Computed values

CdS [P42/mnm] | PBEsol+D3(BJ) | computed band gap 1.15 eV; vs lab value: CdS (P63mc): band gap 2.4 eV (295 K)
Pt4ZnCuAl2 [Cmmm] | DFT (LDA) | density of states within about 0.2 eV of the Fermi level 0.211 states/eV per atom